{"compound": "PtCa₃Si₅", "space_group": "P6̄2m, no. 189", "method": "r²SCAN", "volume per atom [Å³/atom]": 20.6}
{"compound": "Li4Ge3O8", "space_group": "P4132", "system": "no spin", "method": "r2SCAN+U", "volume per atom [Å³/atom]": 9.1}